With hybrid DFT (HSE06), we obtain for the point defect Cu_Zn in LaAu4ZnAl2 (space group R-3m, no. 166) (1/4 substitution) a density of states within about 0.4 eV of the Fermi level of 0.328 states/eV per atom.
With DFT (r2SCAN), we obtain for V12MoW (space group P-1) a volume of 13.6 Å³/atom.